First-principles data

PBEsol ΔSCF on r2SCAN+rVV10 geometries gives a Cl atom (bonded to Si of the surface) of reacted ZrCl4 (split into Cl3Zr (on O) and Cl (on Si)) on dried amorphous SiO2 substrate with exposed, strained silicon sites and 1.4 × 10¹⁴ free OH groups per cm² (surface coverage 0.69 nm⁻²) (remark: not checked against measurements; one small patch, and a learned potential made the glass; the surface is metastable, as it has a lower form; other products may be lower) a Cl 2p3/2 XPS chemical shift referenced to the Cl atom bonded to Zr in the free ZrCl4 molecule of -0.05 eV.